With scalar-relativistic LDA, we obtain for the helium–yttrium neutral-atom pair in isolation (lowest electronic state found, relative to the separated-atom limit) (remark: not checked against measurements) an E_int at R = 0.7 Å of 76.48 eV, an E_int at R = 0.8 Å of 49.42 eV, an E_int at R = 0.9 Å of 32.90 eV, an E_int at R = 1 Å of 22.16 eV, an E_int at R = 1.1 Å of 14.90 eV and an E_int at R = 1.2 Å of 9.917 eV. Calculations on a surface Ni atom (bonded to 6 Al and 3 Ni, and to Mo of the adsorbate; 0.3 Å below the adsorbate-free surface's top heavy atom) beside intact adsorbed MoF6 on pristine NiAl (110) facet (1.08 nm⁻² coverage) with r2SCAN+rVV10 (remark: partly dissociated, with a bond stretched by over 18%) yield a min. Ni-Al bond distance of 2.27 angstrom, a distance from Ni to its farthest bonded Al neighbor of 2.61 angstrom, a Ni-Ni bond distance of 2.66 angstrom and a Ni–Mo bond length to the adsorbate of 2.46 angstrom.